Simulation summary

RbGeSbBr6 (P312), +1% uniaxial strain along [0001] by r2SCAN -> strain energy 0.067 meV per atom, uniaxial stress σ (positive in tension) 0.056 GPa
zircon-type O4SiZr, +4.5% biaxial strain parallel to (110), zero out-of-plane strain by r2SCAN -> strain energy 67.78 meV per atom, mean biaxial stress (tension positive) 20.07 GPa
K2HgSnSe4 (potassium mercury tin selenide) (#121), under biaxial strain of +1.5% in the (001) plane by SG4 -> strain energy 1.608 meV per atom, mean biaxial stress (tension positive) 0.634 GPa
Cl2HgSb2Se2 (#12), +2.4% biaxial strain parallel to (001), zero out-of-plane strain by optB88-vdW -> strain energy 6.624 meV per atom, mean biaxial stress (tension positive) 1.505 GPa
Ca5Se4Te (#87), under biaxial strain of -2% in the (001) plane by WC -> strain energy 9.055 meV per atom, mean biaxial stress (tension positive) -2.828 GPa
Al5As2Sb3 (#8), under biaxial strain of +0.75% in the (001) plane by BEEF-vdW -> strain energy 0.957 meV per atom, mean biaxial stress (tension positive) 0.745 GPa
CuPt-ordered InGaP2 (R3m), +1% biaxial strain in the (10-10) plane by GFN1-xTB (tight binding) -> strain energy 1.928 meV per atom, mean biaxial stress (tension positive) 1.276 GPa
Hf2Ge (I4/mcm), +3% uniaxial strain along [100] by PET-OMat-S (machine-learned potential) -> strain energy 9.991 meV per atom, uniaxial stress σ (positive in tension) 5.606 GPa
In2Ti2O7 (C2/m), -2% biaxial strain in the (001) plane by PBEsol -> strain energy 7.230 meV per atom, mean biaxial stress (tension positive) -4.299 GPa
PtNiCuAl3 (P3m1), -2.4% uniaxial strain along [1-100] by HSE06 (remark: doubtful) -> strain energy 4.357 meV per atom
KNa2P (Pmmn), -0.75% biaxial strain in the (001) plane by PET-OMAD-S (machine-learned potential) -> strain energy 0.326 meV per atom, mean biaxial stress (tension positive) -0.253 GPa
delafossite CoO2Pd (#166), +2.4% biaxial strain parallel to (0001), zero out-of-plane strain by PET-MAD-S 1.6 (machine-learned potential) -> strain energy 17.22 meV per atom, mean biaxial stress (tension positive) 10.63 GPa
Al6AsP5 (#115), uniaxial ε_[001] = +1.6%, ε⊥ = 0 by SOGGA11 -> strain energy 1.904 meV per atom, uniaxial stress σ (positive in tension) 1.911 GPa
Al5AsP2Sb2 (#160), -3% biaxial strain parallel to (0001), zero out-of-plane strain by r2SCAN -> strain energy 25.06 meV per atom, mean biaxial stress (tension positive) -5.850 GPa
Li2O (Fm-3m), +0.5% uniaxial strain along [001] by rigid-ion Morse (force field) -> strain energy 0.070 meV per atom, uniaxial stress σ (positive in tension) 0.549 GPa
calcium ferrite-type In2O4Sr, under biaxial strain of -0.8% in the (001) plane by PET-MAD-S 1.6+D3(BJ) (machine-learned potential) -> strain energy 1.361 meV per atom, mean biaxial stress (tension positive) -2.105 GPa
SrPdH6 (strontium palladium hydride) (#166), uniaxial strain ε = -0.75% along [0001] by PBEsol -> strain energy 0.092 meV per atom, uniaxial stress σ (positive in tension) -0.398 GPa
double perovskite AlNbO6Sr2, uniaxial strain ε = +4.5% along [111] by PBEsol -> strain energy 20.28 meV per atom, uniaxial stress σ (positive in tension) 12.15 GPa
CaBi2HfO6 (calcium bismuth hafnium oxide) (#146), under biaxial strain of -3.6% in the (0001) plane by PBEsol (remark: doubtful: two programs disagree under PBEsol) -> strain energy 28.46 meV per atom
chalcopyrite AgAlSe2, uniaxial strain ε = +1% along [100] by r2SCAN+D4 -> strain energy 0.270 meV per atom, uniaxial stress σ (positive in tension) 0.360 GPa
AlSb (F-43m), +2.4% biaxial strain in the (110) plane by LDA -> strain energy 11.37 meV per atom, mean biaxial stress (tension positive) 2.634 GPa
KYS2 (potassium yttrium sulfide) (#166), under biaxial strain of -1% in the (11-20) plane by r2SCAN+D3(BJ)-ATM -> strain energy 1.678 meV per atom, mean biaxial stress (tension positive) -1.072 GPa
LiScSn2O6 (R3), +2.4% uniaxial strain along [0001], other dimensions held by PBEsol -> strain energy 4.492 meV per atom, uniaxial stress σ (positive in tension) 5.166 GPa
YAgSe2 (C2/m), +1% biaxial strain in the (010) plane, other dimensions held by SevenNet-l3i5 (machine-learned potential) -> strain energy 1.509 meV per atom, mean biaxial stress (tension positive) 0.892 GPa
zinc-blende BP (#216), uniaxial strain ε = -1.2% along [001] by PBEsol -> strain energy 1.638 meV per atom, uniaxial stress σ (positive in tension) -3.759 GPa
CdHgSeTe (R3m), +2% biaxial strain in the (0001) plane by PBEsol -> strain energy 5.908 meV per atom, mean biaxial stress (tension positive) 1.478 GPa
MgZnO2 (magnesium zinc oxide) (#129), -3% biaxial strain parallel to (001), zero out-of-plane strain by PBEsol -> strain energy 25.47 meV per atom, mean biaxial stress (tension positive) -14.42 GPa
Ge3N8SiSn2 (#160), uniaxial strain ε = -0.75% along [0001] by PBEsol -> strain energy 0.776 meV per atom, uniaxial stress σ (positive in tension) -3.083 GPa
scheelite-type BaO4W (#88), under biaxial strain of +2% in the (001) plane by PET-OMat-S (machine-learned potential) -> strain energy 4.065 meV per atom, mean biaxial stress (tension positive) 1.775 GPa
SrZnO2 (strontium zinc oxide) (#166), under biaxial strain of +2% in the (10-10) plane by r2SCAN+D4 -> strain energy 6.448 meV per atom, mean biaxial stress (tension positive) 2.764 GPa
Th2NAsO (P3m1), +1.5% biaxial strain in the (0001) plane by PET-MAD-S 1.6 (machine-learned potential) -> strain energy 5.476 meV per atom, mean biaxial stress (tension positive) 2.880 GPa
O3Rb2Te (#150), under biaxial strain of +0.75% in the (0001) plane by r2SCAN -> strain energy 0.450 meV per atom, mean biaxial stress (tension positive) 0.424 GPa